Calculated properties

Crystal	Symmetry	System	Method	Remark	Result
amorphous In-Ga-Zn oxide (In:Ga:Zn = 1:3:2)	-	O atom (neighbours Ga at 1.86 Å (which has 4 O), Ga at 1.91 Å (4 O), Zn at 1.98 Å (4 O), Ga at 2.29 Å (6 O); 3.93 Å from the defect) at interstitial H (charge -1; as H on metal; nearest metals In at 1.7 Å, Zn at 1.9 Å, Ga at 2.3 Å, Ga at 2.9 Å and In at 3.3 Å)	HSE06 ΔSCF on r²SCAN geometries	not checked against measurements; a learned potential made the glass; usually not the lowest form at this charge; without the cell's charged background, about 0.2 eV higher per unit of positive charge	O 1s binding energy relative to the average for oxygen in the defect-free film 0.06 eV
α-quartz SiO2	P3221	C on O's site next to interstitial H, charge -1, atom: O with 2 Si at 1.59 to 1.66 Å, 2.9 Å from the defect	PBEsol ΔSCF on r²SCAN geometries	such values missed their lab check	O 1s core-level shift (CLS) referenced to the ideal bulk crystal -1.56 eV
low-density a-InGaZnO₄ model with ρ = 5.53 g·cm⁻³	-	O atom (neighbours Ga at 1.83 Å (which has 4 O), Ga at 1.85 Å (4 O), Zn at 2.06 Å (4 O)), quenched, defect-free, sample ID 8	HSE06 ΔSCF on r²SCAN geometries	not checked against measurements; a learned potential made the glass	O 1s binding energy relative to the average for oxygen in the defect-free film 0.20 eV
SiO₂/Si(111)	-	O atom (bonded to 2 Si at 1.62 to 1.64 Å with an angle of 148°; 4.3 Å from the defect's centre; 1.0 Å into the amorphous SiO2 from the interface) at interstitial H (charge +1; 2.6 Å into the Si from the interface) in a stack	PBEsol ΔSCF on HSE06 geometries	atoms' shifts narrowly missed their lab check; one small model of the interface	O 1s XPS peak shift toward higher binding energy from the average position inside the amorphous SiO₂ before the defect is introduced -0.69 eV; O 1s initial-state shift with respect to the average binding energy in the interior of the amorphous SiO₂ without the defect 0.41 eV; screening contribution to the O 1s binding-energy shift with respect to the average inside the a-SiO₂ without the defect -1.10 eV